DFT results

DyICl2 [C2/m] | r²SCAN+rVV10 (remark: 4f levels left out) | theoretical E$_{g}$: 3.8 eV
monoclinic Rb$_{2}$LiCuGa$_{2}$Al$_{2}$S$_{8}$ [#15] | r²SCANh | theoretical E$_{g}$: 2.9 eV
Y2BiN [P4/nmm] | DFT-HSE06 | theoretical E$_{g}$: 0.0 eV
monoclinic chromium tungsten oxide (CrWO$_{6}$) [#14] | DFT-HSE06 | theoretical E$_{g}$: 3.7 eV
trigonal InSbSe [#156] | DFT-HSE06 | theoretical E$_{g}$: 0.1 eV
cubic yttrium bismuth sulfide (YBiS$_{3}$) [#198] | DFT-HSE06 | theoretical E$_{g}$: 2.7 eV
tetragonal ThHf$_{24}$Si$_{7}$O$_{64}$ [#111] | DFT-HSE06 | theoretical E$_{g}$: 6.2 eV
rhombohedral CdClF [#166] | HSE06+D3 | theoretical E$_{g}$: 4.6 eV
BiHf7Si7BO32 [Pmm2] | DFT-HSE06 | theoretical E$_{g}$: 2.4 eV
tetragonal lead mercury indium telluride (PbHg$_{3}$In$_{2}$Te$_{8}$) [#81] | DFT-HSE06 (remark: without spin-orbit coupling) | theoretical E$_{g}$: 0.2 eV
rhombohedral silver mercury aluminum oxide (Ag$_{15}$Hg$_{2}$Al$_{15}$O$_{32}$) [#166] | DFT-HSE06 | theoretical E$_{g}$: 2.3 eV
PbMg3Ti4O12 [R-3] | DD-r²SCANH with spin-orbit coupling | theoretical E$_{g}$: 4.8 eV